Calculated properties

Calculations on the (001) surface of Hf4AuS8 [F-43m] (10.4 Å film) with MS-PBEl yield a WF of 4.5 eV.
With LDA, we obtain for the Cr$_2$AgS$_4$(001) surface [C2/m] (10.5 Å thick layer) a WF of 5.4 eV.
With HSE06, we obtain for the Zr$_3$NbGa$_2$C$_2$(11$\bar{2}$0) surface [P3m1] (6.5 Å thick layer) a WF of 3.0 eV.
Calculations on the (100) surface of V2Pd [P4/nmm] (4.4 Å film) with LDA yield a WF of 4.1 eV.
With r2SCAN, we obtain for the La$_2$CoPtGe$_4$(110) surface [Amm2] (6.1 Å thick layer) a WF of 3.9 eV.
Calculations on the (010) surface of Lu2Pt [Pnma] (9.2 Å film) with r2SCAN+SOC yield a WF of 3.3 eV.
Calculations on the (110) surface of AuZn4Ga [P4/mmm] (9.7 Å film) with r2SCAN+SOC yield a WF of 4.3 eV.
Calculations on the LuNiAl$_2$(001) surface [Cmcm] (13.5 Å thick layer) with r2SCAN yield a WF of 4.1 eV.
With PBEsol, we obtain for a slab cut parallel to the (110) plane of Sc$_2$ZnGa (about 9 Å thick, with indium in place of the outermost gallium) a WF of 4.0 eV.
With r2SCAN, we obtain for the MoGeSi(101) surface [P4/nmm] (12.4 Å thick layer) a WF of 4.9 eV.
With HSE06, we obtain for a (100) film of PdZrAs2 (about 8 Å thick (on the ordered crystal's own axes)) a WF of 4.6 eV.
With PBEsol, we obtain for the (100) surface of CaPdAuAg [I-4m2] (8.3 Å film) a WF of 3.4 eV.